Relaxed structures from a DFT study of interstitial O near the interface of amorphous ZrO2 on amorphous Al2O3

They can include metastable forms and reference structures, such as a clean host or a free molecule. Learned potentials proposed many of the starting structures, and made any amorphous part.

A periodic cell (Al52O159Zr40, charge -1, net moment 1 μB), relaxed in r2SCAN:
251
Lattice="11 0 0 0 11 0 0 0 23.5601" pbc="T T T"
O 0.733 4.508 0.087
Zr 0.037 6.535 0.183
Zr 1.113 9.463 0.318
O 9.637 3.104 0.351
O 2.318 0.121 0.48
Zr 4.628 2.228 0.476
O 3.883 5.337 0.48
O 7.019 7.22 0.508
Zr 8.137 1.89 0.941
O 9.912 8.18 0.993
Zr 7.954 8.895 1.014
Zr 4.406 9.992 1.04
O 8.502 10.968 1.417
O 1.377 7.619 1.466
O 4.328 7.706 1.452
O 0.827 1.892 1.584
O 7.398 4.931 1.556
O 6.221 9.748 1.766
Zr 5.404 5.702 1.943
O 4.232 1.008 2.005
O 4.957 3.62 2.085
Zr 10.9 3.726 2.062
O 10.176 5.726 2.073
O 0.563 9.944 2.241
O 6.786 1.535 2.571
O 3.154 9.788 2.647
Zr 1.99 0.578 2.739
O 9.092 3.064 2.857
O 1.6 4.208 2.949
Zr 10.618 8.122 2.937
O 8.476 8.942 3.086
Zr 2.964 7.837 3.243
Zr 8.341 5.259 3.401
O 3.928 6.059 3.394
O 6.702 6.636 3.389
Zr 7.364 10.753 3.381
Zr 5.135 2.321 3.674
O 1.216 6.953 3.937
O 3.23 1.582 4.119
O 6.929 3.915 4.234
O 8.947 0.627 4.321
O 9.452 6.965 4.351
O 0.933 0.704 4.467
O 9.746 4.147 4.548
Zr 2.605 4.817 4.491
O 6.1 9.582 4.499
O 4.38 3.869 4.783
O 0.032 9.019 4.801
Zr 7.508 7.904 4.894
Zr 8.396 2.514 5.021
O 3.434 8.371 5.109
O 6.417 1.517 5.227
O 1.665 3.33 5.596
Zr 10.371 10.771 5.569
O 7.555 5.978 5.778
Zr 0.182 7.14 5.775
O 8.609 9.425 5.786
Zr 2.309 1.378 5.98
Zr 5.863 4.718 6.035
O 1.75 5.82 6.128
Zr 4.782 9.403 6.165
O 4.159 0.377 6.282
O 10.066 1.882 6.305
O 10.268 5.545 6.643
O 4.304 5.953 6.583
O 6.455 8.262 6.642
O 7.774 3.473 6.742
O 1.321 10.816 6.79
O 4.884 3.221 7.234
Zr 0.731 4.125 7.23
Zr 5.787 1.35 7.417
O 1.048 8.008 7.414
O 7.797 0.716 7.618
Zr 8.468 5.288 7.641
O 9.967 10.386 7.627
Zr 2.937 6.832 7.722
Zr 7.864 9.473 7.703
O 1.675 2.364 7.902
O 8.828 7.532 8.045
O 3.714 8.724 7.984
O 5.835 10.286 7.965
O 6.436 5.242 8.069
Zr 9.507 1.569 8.238
O 10.01 3.689 8.421
Zr 0.796 9.8 8.45
O 1.607 5.388 8.568
O 3.993 0.951 8.868
Zr 5.081 4.163 9.063
O 6.186 2.368 9.246
O 0.076 0.763 9.45
O 4.115 6.037 9.471
Zr 4.354 10.015 9.552
O 8.643 5.527 9.685
O 8.509 9.56 9.71
Zr 2.304 1.738 9.761
O 3.189 3.636 9.885
O 2.223 10.372 9.857
Zr 9.444 7.501 10.015
O 0.073 8.75 10.116
O 8.956 2.135 10.166
O 5.856 8.471 10.184
O 2.28 7.391 10.319
Zr 2.07 5.336 10.56
O 0.73 3.693 10.707
Zr 9.611 4.02 10.653
O 5.857 10.95 10.726
O 5.664 4.037 11.1
O 10.697 6.083 11.122
Zr 4.547 7.227 11.101
Zr 5.695 1.889 11.162
Zr 10.239 0.757 11.348
Zr 7.303 9.668 11.297
O 3.774 1.572 11.449
O 3.726 9.069 11.475
Zr 1.609 8.943 11.598
O 1.35 1.391 11.697
O 8.432 7.864 11.683
O 8.316 0.33 12.104
O 8.326 4.39 12.235
O 3.272 5.899 12.226
Al 6.593 4.791 12.332
O 6.216 6.521 12.259
Al 0.871 3.079 12.399
O 10.932 10.151 12.397
O 10.217 2.444 12.458
Al 2.776 1.193 12.887
Al 10.795 6.265 12.9
O 6.527 2.111 12.996
O 1.169 7.436 13.042
O 0.662 4.728 13.209
Al 7.554 7.348 13.196
O 6.935 9.094 13.252
O 2.151 10.44 13.39
O 2.254 2.875 13.524
Al 8.167 1.273 13.665
O 9.133 6.311 13.729
O 4.268 0.633 13.824
Al 2.783 6.589 13.82
O 6.666 4.592 14.098
Al 0.335 10.633 14.121
Al 8.458 4.524 14.21
O 3.594 8.178 14.154
Al 5.618 1.546 14.422
Al 3.608 10.004 14.437
O 9.606 0.429 14.474
O 8.699 2.779 14.552
O 4.415 5.848 14.678
O 6.963 0.473 14.809
Al 1.538 4.074 14.826
Al 6.871 9.709 14.912
O 0.875 1.202 14.999
O 6.792 7.293 14.962
Al 10.253 2.113 15.228
O 1.97 5.814 15.248
Al 4.933 7.519 15.204
Al 5.431 4.605 15.341
O 0.016 9.528 15.418
O 10.854 3.85 15.51
O 5.191 9.479 15.492
O 5.231 2.801 15.618
O 8.299 9.18 15.812
O 8.457 5.187 15.994
O 3.089 10.806 15.952
Al 8.236 7.343 16.109
Al 2.184 1.327 16.203
O 2.388 3.171 16.152
Al 9.44 10.543 16.347
O 9.986 7.066 16.443
Al 10.259 5.189 16.638
O 9.919 1.354 16.776
Al 0.058 8.439 16.762
O 4.301 7.335 16.857
Al 2.288 6.248 16.994
O 5.875 4.9 17.078
Al 4.355 10.287 17.185
Al 5.546 2.372 17.379
O 1.638 7.895 17.388
Al 7.656 4.673 17.532
O 5.326 0.696 17.568
O 7.28 2.858 17.587
O 0.737 5.504 17.557
O 8.029 0.056 17.686
O 7.361 7.166 17.672
Al 8.595 1.699 17.817
O 10.33 9.752 17.77
O 2.475 1.527 17.913
Al 2.536 3.366 17.95
Al 5.612 7.609 17.989
O 9.583 4.386 18.136
O 3.194 5.147 18.062
O 5.548 9.325 18.192
O 2.988 10.055 18.395
O 4.407 3.141 18.575
Al 4.894 4.958 18.63
Al 6.884 10.327 18.789
Al 2.127 8.66 18.899
O 1.159 3.538 19.124
Al 0.157 5.049 19.227
O 7.614 5.158 19.27
O 5.285 6.574 19.34
Al 2.681 0.498 19.428
O 9.158 2.087 19.405
Al 8.042 7.022 19.42
Al 10.646 10.393 19.395
O 9.762 6.891 19.643
O 7.702 8.934 19.614
O 0.857 0.61 19.721
Al 8.793 3.868 19.8
O 0.652 8.996 19.824
O 1.12 6.23 20.229
O 3.026 7.929 20.202
O 6.695 0.455 20.255
Al 0.984 2.279 20.346
O 2.744 1.998 20.444
O 5.318 4.426 20.43
Al 3.961 3.214 20.592
Al 0.014 7.568 20.621
O 9.438 10.818 20.595
O 10.246 4.29 20.722
Al 8.243 1.31 20.762
O 3.733 10.65 20.761
Al 2.696 6.311 21.034
O 7.804 3.067 21.061
Al 5.789 6.074 21.099
O 7.273 7.043 21.102
Al 7.257 8.78 21.31
Al 5.272 0.306 21.445
O 2.962 4.531 21.356
Al 3.975 8.912 21.361
O 5.049 2.23 21.618
O 5.665 9.398 21.657
Al 6.363 3.458 21.88
O 4.401 6.942 21.885
O 0.457 2.411 22.039
O 0.127 8.073 22.326
Al 9.469 10.682 22.352
O 8.418 1.059 22.539
Al 10.364 3.873 22.478
O 6.45 5.094 22.51
O 8.36 9.321 22.574
O 2.046 6.393 22.759
O 9.409 5.548 22.918
O 3.171 8.874 23.05
O 0.039 10.957 23.041
Al 2.514 4.531 23.133
O 5.088 0.344 23.235
Al 1.261 1.511 23.424
O 2.763 2.759 23.435
Al 7.746 5.702 23.528
Al 3.562 7.068 23.515
O 6.557 2.73 23.552

A periodic cell (Al52O159Zr40, charge -2), relaxed in r2SCAN:
251
Lattice="11 0 0 0 11 0 0 0 23.5601" pbc="T T T"
O 0.714 4.478 0.093
Zr 0.015 6.52 0.126
Al 3.291 7.11 0.089
Zr 1.102 9.451 0.313
Zr 4.634 2.203 0.396
O 2.307 0.123 0.523
O 9.606 3.074 0.514
O 3.727 5.39 0.542
O 7.045 7.226 0.473
Zr 8.12 1.748 0.791
O 10.024 8.237 0.969
Zr 7.993 8.902 1.043
Zr 4.447 9.962 1.064
O 1.592 7.554 1.282
O 8.607 10.879 1.292
O 7.409 4.934 1.531
O 4.35 7.733 1.45
O 0.864 1.936 1.626
O 6.276 9.793 1.774
Zr 5.352 5.759 1.899
O 4.287 1.005 1.961
O 4.967 3.619 1.974
O 10.243 5.78 1.99
Zr 0.009 3.8 2.166
O 0.67 9.867 2.28
O 6.892 1.547 2.433
Zr 2.034 0.574 2.747
O 3.255 9.808 2.723
Zr 10.631 8.103 2.939
O 1.633 4.337 3.058
O 8.512 8.911 3.093
Zr 8.263 5.298 3.336
O 6.68 6.674 3.329
Zr 3.003 7.867 3.328
O 3.946 6.062 3.411
Zr 5.172 2.289 3.525
Zr 7.37 10.749 3.506
O 9.526 3.62 3.619
O 1.201 7.136 3.93
O 9.1 0.795 4.003
O 3.267 1.563 4.082
O 6.915 3.845 4.131
O 9.451 6.811 4.198
O 6.003 9.402 4.418
O 0.959 0.748 4.451
Zr 2.7 4.849 4.663
O 4.415 3.754 4.753
O 10.793 9.043 4.809
O 6.491 1.213 4.861
Zr 7.593 7.938 4.884
Zr 8.29 2.434 4.966
O 3.414 8.293 5.241
Zr 10.34 10.887 5.44
O 8.236 9.99 5.524
O 1.658 3.343 5.613
O 7.495 5.863 5.623
Zr 10.94 7.161 5.839
Zr 2.386 1.409 5.998
Zr 5.879 4.567 6.002
O 1.574 5.84 6.109
Zr 4.843 9.408 6.147
O 4.218 0.403 6.255
O 9.88 1.914 6.255
O 4.126 5.779 6.462
O 9.059 7.837 6.534
O 7.186 3.03 6.593
O 6.51 8.202 6.641
O 10.087 5.473 6.777
O 1.339 10.861 6.756
O 4.698 3.223 7.295
Zr 0.685 4.133 7.28
O 0.991 8.025 7.408
Zr 5.804 1.435 7.465
O 9.955 10.372 7.495
Zr 8.248 6.186 7.593
Zr 2.883 6.852 7.599
Zr 7.922 9.599 7.588
O 7.762 0.73 7.695
O 1.742 2.362 7.882
O 5.853 10.279 7.909
O 6.442 5.271 7.979
O 3.731 8.696 7.973
Zr 9.517 1.506 8.279
Zr 0.805 9.837 8.397
O 10.227 3.436 8.509
O 1.605 5.434 8.572
O 8.245 7.895 8.805
O 4.006 0.948 8.861
Zr 5.037 4.216 9.045
O 6.15 2.436 9.251
O 0.113 0.737 9.409
O 4.111 6.096 9.434
O 8.962 5.566 9.46
Zr 4.373 10.024 9.52
Zr 2.299 1.729 9.756
O 2.244 10.361 9.816
O 3.196 3.655 9.89
O 8.755 10.24 9.947
O 8.857 2.124 10.136
O 0.117 8.764 10.097
Zr 9.59 7.452 10.243
O 5.85 8.521 10.206
O 2.291 7.396 10.421
Zr 9.644 3.947 10.551
Zr 2.093 5.324 10.568
O 5.865 0.004 10.682
O 0.762 3.687 10.731
O 5.652 4.089 11.084
Zr 4.532 7.268 11.093
Zr 5.706 1.93 11.169
O 10.773 6.044 11.218
Zr 7.336 9.739 11.237
Zr 10.09 0.597 11.265
O 3.784 1.597 11.444
O 3.732 9.12 11.483
Zr 1.635 8.963 11.608
O 1.343 1.336 11.667
O 8.516 7.961 11.769
O 8.333 4.437 12.145
O 8.227 0.372 12.203
O 3.299 5.876 12.237
O 6.246 6.57 12.23
Al 6.612 4.835 12.296
O 10.16 2.362 12.358
Al 0.814 2.994 12.389
O 10.895 10.114 12.412
Al 2.767 1.181 12.853
O 6.494 2.175 13.02
Al 10.843 6.221 12.988
O 1.194 7.415 13.094
Al 7.535 7.41 13.21
O 6.907 9.144 13.238
O 0.612 4.643 13.271
O 2.135 10.436 13.385
O 2.219 2.825 13.516
Al 8.159 1.332 13.691
O 9.151 6.307 13.742
O 4.253 0.633 13.825
Al 2.806 6.583 13.826
O 6.689 4.64 14.066
O 3.604 8.187 14.149
Al 0.316 10.643 14.105
Al 8.473 4.561 14.169
Al 5.588 1.57 14.422
Al 3.597 10.006 14.425
O 9.584 0.439 14.503
O 8.736 2.826 14.532
O 4.43 5.881 14.684
O 6.952 0.532 14.84
Al 1.532 4.029 14.821
Al 6.867 9.767 14.891
O 0.852 1.19 15.022
O 6.798 7.298 14.957
O 1.982 5.775 15.24
Al 4.944 7.551 15.211
Al 10.25 2.114 15.261
Al 5.457 4.64 15.316
O 10.997 9.522 15.392
O 5.196 9.494 15.49
O 5.219 2.857 15.584
O 10.874 3.818 15.579
O 8.282 9.191 15.797
O 3.05 10.768 15.943
O 8.455 5.177 16
O 2.406 3.143 16.147
Al 8.225 7.356 16.117
Al 2.181 1.302 16.204
Al 9.447 10.536 16.305
O 9.977 7.064 16.444
Al 10.246 5.173 16.645
Al 0.058 8.434 16.734
O 9.883 1.339 16.789
O 4.326 7.362 16.866
Al 2.257 6.22 16.981
O 5.872 4.892 17.078
Al 4.351 10.287 17.163
Al 5.513 2.404 17.337
O 1.641 7.884 17.347
O 5.245 0.744 17.446
Al 7.652 4.643 17.522
O 7.259 2.839 17.567
O 0.721 5.495 17.56
O 8.003 0.015 17.712
O 7.353 7.167 17.683
O 10.323 9.746 17.738
Al 8.546 1.66 17.81
O 2.438 1.511 17.92
Al 2.518 3.349 17.944
O 3.186 5.144 18.048
Al 5.613 7.628 18.013
O 9.584 4.365 18.149
O 5.554 9.352 18.203
O 2.984 10.049 18.384
O 4.383 3.14 18.578
Al 4.886 4.966 18.624
Al 6.936 10.24 18.84
Al 2.136 8.641 18.864
O 1.153 3.524 19.13
Al 0.142 5.027 19.23
O 7.604 5.118 19.257
Al 2.655 0.48 19.433
O 9.139 2.061 19.384
O 5.277 6.575 19.356
Al 8.014 6.953 19.442
Al 10.648 10.377 19.359
O 0.832 0.602 19.735
O 9.738 6.836 19.655
O 7.687 8.843 19.664
Al 8.799 3.841 19.8
O 0.647 8.973 19.767
O 6.681 0.412 20.237
O 1.119 6.221 20.176
O 3.021 7.911 20.173
Al 0.955 2.276 20.37
O 5.312 4.416 20.426
O 2.714 1.977 20.456
O 9.422 10.76 20.548
Al 3.942 3.191 20.558
Al 0.01 7.552 20.578
Al 8.23 1.269 20.713
O 10.249 4.23 20.747
O 3.707 10.613 20.759
O 7.796 3.041 21.048
Al 2.685 6.298 21.011
O 7.245 6.953 21.142
Al 5.699 6.069 21.153
O 2.964 4.511 21.333
Al 5.252 0.256 21.416
Al 7.233 8.689 21.362
Al 3.947 8.86 21.381
O 5.034 2.194 21.566
O 5.646 9.348 21.64
Al 6.336 3.448 21.826
O 4.311 6.937 21.929
O 0.417 2.383 22.077
O 0.083 8.077 22.27
Al 9.486 10.601 22.309
O 8.427 0.992 22.455
Al 10.32 3.824 22.552
O 6.347 5.059 22.556
O 8.365 9.263 22.564
O 1.948 6.345 22.663
O 9.373 5.482 22.901
O 3.116 8.894 23.048
O 0.037 10.946 23.024
Al 2.478 4.522 23.106
O 5.09 0.3 23.205
O 2.758 2.749 23.403
Al 1.256 1.511 23.46
O 6.556 2.683 23.463
Al 7.707 5.693 23.484

A periodic cell (Al52O159Zr40, charge +2, net moment 2 μB), relaxed in HSE06:
251
Lattice="11 0 0 0 11 0 0 0 23.5601" pbc="T T T"
Al 3.286 7.108 0.008
O 0.73 4.479 0.127
Zr 0.035 6.516 0.151
Zr 4.644 2.261 0.4
Zr 1.141 9.439 0.355
O 2.359 0.124 0.545
O 9.65 3.05 0.498
O 3.725 5.392 0.511
O 7.135 7.269 0.504
Zr 8.146 1.807 0.802
Zr 4.501 9.947 0.931
O 10.098 8.233 1.123
Zr 8.076 8.901 1.089
O 1.703 7.541 1.205
O 4.397 7.757 1.324
O 7.473 4.952 1.443
O 8.535 10.947 1.52
O 0.933 1.901 1.649
Zr 5.354 5.755 1.804
O 6.285 9.754 1.807
O 4.356 1.121 1.99
O 5.04 3.695 1.965
Zr 0.084 3.751 2.144
O 10.248 5.733 2.054
O 0.88 9.759 2.402
O 3.442 9.886 2.63
Zr 2.199 0.597 2.712
O 7.011 1.671 2.652
O 1.624 4.318 3.131
Zr 2.999 7.94 3.091
Zr 10.724 8.031 3.098
Zr 8.368 5.225 3.173
O 8.451 8.958 3.182
O 3.956 6.181 3.316
O 6.702 6.558 3.305
Zr 7.321 10.796 3.372
O 9.489 3.458 3.477
Zr 5.172 2.466 3.592
O 1.334 7.055 3.791
O 3.314 1.652 4.108
O 7.011 3.967 4.226
O 9.389 6.856 4.277
O 1.026 0.831 4.426
O 8.855 0.469 4.531
Zr 2.643 5.144 4.617
O 4.42 4.01 4.664
Zr 7.511 7.826 4.712
O 6.229 9.514 4.789
O 10.819 8.991 4.946
Zr 8.315 2.481 5.032
O 3.432 8.506 5.007
O 6.378 1.54 5.182
Zr 10.601 10.919 5.489
O 1.86 3.53 5.681
O 7.396 6.125 5.886
Zr 2.326 1.556 5.962
Zr 5.84 4.726 5.991
Zr 4.552 9.626 6.112
O 10.073 2.04 6.221
O 1.453 6.049 6.151
Zr 10.627 7.231 6.214
O 8.507 8.75 6.207
O 4.086 0.523 6.265
O 10.087 5.211 6.288
O 4.046 5.921 6.464
O 7.683 3.495 6.669
O 1.342 10.954 6.774
O 5.854 7.718 7.048
O 4.838 3.259 7.186
Zr 0.685 4.228 7.171
Zr 5.754 1.456 7.45
O 1.021 8.178 7.429
O 9.966 10.566 7.503
Zr 8.457 5.212 7.647
O 7.844 0.948 7.658
Zr 2.757 6.936 7.666
Zr 7.958 9.904 7.692
O 5.904 10.304 7.71
O 1.481 2.398 7.914
O 9.534 7.09 7.933
O 3.682 8.846 7.911
O 6.394 5.22 8.015
O 6.559 7.712 8.01
Zr 9.676 1.712 8.241
O 9.988 3.802 8.431
O 1.546 5.471 8.534
Zr 0.77 9.917 8.489
O 3.982 0.98 8.821
Zr 5.043 4.21 9.062
O 6.138 2.434 9.227
O 0.027 0.749 9.515
O 4.093 6.077 9.461
O 8.402 9.32 9.514
Zr 4.295 10.066 9.573
O 8.518 5.55 9.684
Zr 2.248 1.794 9.761
O 3.177 3.647 9.792
O 2.203 10.458 9.823
Zr 9.499 7.408 10.015
O 0.055 8.761 10.046
O 8.993 2.184 10.109
O 5.746 8.553 10.192
O 2.271 7.429 10.27
Zr 2.117 5.367 10.498
O 5.89 0 10.556
O 0.797 3.777 10.658
Zr 9.589 4.061 10.677
Zr 5.646 1.902 11.142
O 5.586 4.037 11.088
O 10.648 6.094 11.14
Zr 4.467 7.283 11.112
Zr 7.275 9.646 11.233
O 3.732 1.554 11.409
O 3.654 9.143 11.438
Zr 10.191 0.871 11.483
O 8.429 7.895 11.632
Zr 1.547 8.962 11.601
O 1.311 1.472 11.709
O 8.213 0.361 11.935
O 8.244 4.444 12.18
O 3.237 5.942 12.199
O 6.168 6.574 12.197
O 10.191 2.733 12.279
Al 6.525 4.84 12.291
O 10.96 10.136 12.296
Al 0.896 3.192 12.368
Al 2.751 1.226 12.892
Al 10.787 6.288 12.926
O 6.47 2.111 12.958
O 1.137 7.48 13.027
Al 7.536 7.362 13.146
O 0.699 4.793 13.226
O 6.923 9.124 13.172
O 2.114 10.486 13.391
Al 8.111 1.349 13.543
O 2.224 2.89 13.535
O 9.106 6.324 13.696
O 4.254 0.649 13.81
O 9.824 0.76 13.841
Al 2.773 6.593 13.829
O 6.619 4.653 14.052
O 3.569 8.2 14.128
Al 0.323 10.693 14.077
Al 8.402 4.563 14.161
Al 5.618 1.532 14.435
Al 3.582 10.027 14.429
O 8.643 2.83 14.469
O 7.028 0.467 14.727
O 4.39 5.889 14.666
Al 1.524 4.072 14.849
O 6.784 7.34 14.911
Al 6.852 9.698 14.859
O 0.842 1.199 15.094
Al 10.214 2.125 15.104
Al 4.915 7.556 15.199
Al 5.407 4.638 15.315
O 1.956 5.819 15.252
O 5.179 9.503 15.447
O 10.809 9.64 15.393
O 10.825 3.831 15.49
O 5.222 2.845 15.558
O 8.227 9.178 15.835
O 3.054 10.789 15.946
O 8.425 5.211 15.981
Al 8.208 7.31 16.1
Al 2.184 1.326 16.227
O 2.388 3.179 16.168
O 9.983 7.075 16.38
O 9.601 1.208 16.496
Al 10.232 5.181 16.614
Al 9.322 10.41 16.553
Al 0.057 8.451 16.675
O 4.351 7.371 16.863
Al 2.236 6.231 16.995
O 5.854 4.889 17.069
Al 4.355 10.306 17.164
Al 5.495 2.427 17.322
O 1.624 7.906 17.326
O 5.278 0.757 17.39
O 7.238 2.849 17.55
Al 7.64 4.656 17.521
O 0.704 5.484 17.541
O 7.37 7.158 17.691
Al 8.483 1.637 17.758
O 10.359 9.686 17.814
O 8.03 10.949 17.845
O 2.466 1.532 17.933
Al 2.527 3.373 17.957
Al 5.633 7.639 18.01
O 9.57 4.365 18.118
O 3.183 5.177 18.073
O 5.555 9.365 18.206
O 2.982 10.057 18.383
O 4.385 3.163 18.582
Al 4.892 4.986 18.624
Al 2.13 8.645 18.857
Al 6.915 10.199 18.935
O 1.164 3.528 19.136
Al 0.14 5.019 19.216
O 9.104 2.038 19.329
O 7.609 5.103 19.271
Al 2.677 0.488 19.429
O 5.337 6.584 19.37
Al 10.694 10.36 19.416
Al 7.994 6.929 19.485
O 0.852 0.613 19.743
O 9.714 6.852 19.707
Al 8.805 3.815 19.775
O 7.613 8.789 19.762
O 0.684 8.97 19.845
O 3.049 7.896 20.134
O 1.106 6.226 20.152
O 6.7 0.393 20.304
Al 0.996 2.286 20.377
O 5.338 4.415 20.43
O 2.747 1.969 20.469
Al 3.967 3.194 20.548
Al 0.006 7.541 20.612
O 9.444 10.759 20.573
Al 8.258 1.261 20.73
O 10.257 4.199 20.732
O 3.766 10.611 20.742
Al 2.677 6.288 20.962
O 7.838 3.027 21.08
Al 5.688 6.058 21.161
O 2.976 4.511 21.309
O 7.271 6.906 21.269
Al 3.955 8.86 21.346
Al 5.267 0.278 21.443
Al 7.223 8.657 21.474
O 5.05 2.219 21.597
Al 6.361 3.451 21.828
O 5.639 9.338 21.781
O 4.298 6.938 21.913
O 0.451 2.376 22.088
O 0.055 8.061 22.334
Al 9.535 10.603 22.312
O 8.474 0.984 22.514
Al 10.345 3.819 22.533
O 6.302 5.05 22.601
O 1.925 6.32 22.619
O 8.394 9.291 22.644
O 9.424 5.493 22.907
O 3.085 8.916 22.998
Al 2.48 4.526 23.068
O 0.051 10.926 23.108
O 5.136 0.37 23.228
O 2.771 2.761 23.413
Al 7.728 5.758 23.371
Al 1.293 1.512 23.463
O 6.59 2.679 23.499
